Calculated properties

## Sc6CS5 in C2/m, no. 12
DFT (r2SCAN) results
abs. cross section per particle volume (small sphere in water, 400–700 nm): 22 μm²/μm³
abs. cross section per particle volume (small sphere in water, 700–1350 nm): 18 μm²/μm³

## AlPt6Y in P4/mmm, no. 123
DFT (r2SCAN) results
abs. cross section per particle volume (small sphere in water, 400–700 nm): 11 μm²/μm³
abs. cross section per particle volume (small sphere in water, 700–1350 nm): 4.4 μm²/μm³

## Sc3PTe2 in C2/c, no. 15
DFT (r2SCAN) results
abs. cross section per particle volume (small sphere in water, 400–700 nm): 11 μm²/μm³
abs. cross section per particle volume (small sphere in water, 700–1350 nm): 14 μm²/μm³

## CuIrZr in Cmcm, no. 63
DFT (r2SCAN) results
abs. cross section per particle volume (small sphere in water, 400–700 nm): 14 μm²/μm³
abs. cross section per particle volume (small sphere in water, 700–1350 nm): 5.3 μm²/μm³

## AgNaF5 in C2/c, no. 15
DFT (r2SCAN) results
abs. cross section per particle volume (small sphere in water, 400–700 nm): 34 μm²/μm³
abs. cross section per particle volume (small sphere in water, 700–1350 nm): 2.3 μm²/μm³

## AlGaIrCo in F-43m, no. 216
DFT (r2SCAN) results
abs. cross section per particle volume (small sphere in water, 400–700 nm): 17 μm²/μm³
abs. cross section per particle volume (small sphere in water, 700–1350 nm): 5.8 μm²/μm³

## Sn2AgPdLa in P4/nmm, no. 129
DFT (r2SCAN) results
abs. cross section per particle volume (small sphere in water, 400–700 nm): 20 μm²/μm³
abs. cross section per particle volume (small sphere in water, 700–1350 nm): 7.8 μm²/μm³

## CdAg2K3Cl9 in P-3m1, no. 164
r2SCAN+rVV10 results
abs. cross section per particle volume (small sphere in water, 400–700 nm): 6.5 μm²/μm³
abs. cross section per particle volume (small sphere in water, 700–1350 nm): 35 μm²/μm³

## GaRhNiHf in F-43m, no. 216
DFT (r2SCAN) results
abs. cross section per particle volume (small sphere in water, 400–700 nm): 12 μm²/μm³
abs. cross section per particle volume (small sphere in water, 700–1350 nm): 7.8 μm²/μm³

## ZrSc2 in R32, no. 155
DFT (r2SCAN) results
abs. cross section per particle volume (small sphere in water, 400–700 nm): 15 μm²/μm³
abs. cross section per particle volume (small sphere in water, 700–1350 nm): 5.3 μm²/μm³

## Al3Pt4Zr in R-3m, no. 166
DFT (r2SCAN) results
abs. cross section per particle volume (small sphere in water, 400–700 nm): 19 μm²/μm³
abs. cross section per particle volume (small sphere in water, 700–1350 nm): 4.2 μm²/μm³

## Ga2Au2ZrGd in P-6m2, no. 187
DFT (r2SCAN) results
abs. cross section per particle volume (small sphere in water, 400–700 nm): 14 μm²/μm³
abs. cross section per particle volume (small sphere in water, 700–1350 nm): 4.2 μm²/μm³

## Ta2TiSe6 in C2/m, no. 12
r2SCAN+rVV10 results
abs. cross section per particle volume (small sphere in water, 400–700 nm): 20 μm²/μm³
abs. cross section per particle volume (small sphere in water, 700–1350 nm): 7.0 μm²/μm³

## LuB2C2 in P4/mbm
DFT (r2SCAN) results
abs. cross section per particle volume (small sphere in water, 400–700 nm): 25 μm²/μm³
abs. cross section per particle volume (small sphere in water, 700–1350 nm): 14 μm²/μm³

## Sc4C2SbTe in P-6m2, no. 187
DFT (r2SCAN) results
abs. cross section per particle volume (small sphere in water, 400–700 nm): 20 μm²/μm³
abs. cross section per particle volume (small sphere in water, 700–1350 nm): 7.4 μm²/μm³

## Zn2AgMgY4 in R-3m, no. 166
DFT (r2SCAN) results
abs. cross section per particle volume (small sphere in water, 400–700 nm): 19 μm²/μm³
abs. cross section per particle volume (small sphere in water, 700–1350 nm): 7.8 μm²/μm³

## ZrYGe4 in Amm2, no. 38
DFT (r2SCAN) results
abs. cross section per particle volume (small sphere in water, 400–700 nm): 13 μm²/μm³
abs. cross section per particle volume (small sphere in water, 700–1350 nm): 4.2 μm²/μm³

## InAu4Sr in F-43m, no. 216
DFT (r2SCAN) results
abs. cross section per particle volume (small sphere in water, 400–700 nm): 22 μm²/μm³
abs. cross section per particle volume (small sphere in water, 700–1350 nm): 4.1 μm²/μm³

## CrO2 in Pnma, no. 62
r2SCAN+U results
abs. cross section per particle volume (small sphere in water, 400–700 nm): 11 μm²/μm³
abs. cross section per particle volume (small sphere in water, 700–1350 nm): 15 μm²/μm³

## Nb4ZrS8 in P6_3/mmc, no. 194
DFT (r2SCAN) results
abs. cross section per particle volume (small sphere in water, 400–700 nm): 9.7 μm²/μm³
abs. cross section per particle volume (small sphere in water, 700–1350 nm): 3.0 μm²/μm³

## AlAg5Mg6 in Immm, no. 71
DFT (r2SCAN) results
abs. cross section per particle volume (small sphere in water, 400–700 nm): 9.3 μm²/μm³
abs. cross section per particle volume (small sphere in water, 700–1350 nm): 3.2 μm²/μm³

## BiZn5 in P6/mmm, no. 191
DFT (r2SCAN) results
abs. cross section per particle volume (small sphere in water, 400–700 nm): 5.4 μm²/μm³
abs. cross section per particle volume (small sphere in water, 700–1350 nm): 2.0 μm²/μm³

## Ir5RuNb6 in C2/m, no. 12
DFT (r2SCAN) results
abs. cross section per particle volume (small sphere in water, 400–700 nm): 7.8 μm²/μm³
abs. cross section per particle volume (small sphere in water, 700–1350 nm): 6.5 μm²/μm³

## Pt2FeHf in P4/mmm, no. 123
DFT (r2SCAN) results
abs. cross section per particle volume (small sphere in water, 400–700 nm): 9.4 μm²/μm³
abs. cross section per particle volume (small sphere in water, 700–1350 nm): 3.6 μm²/μm³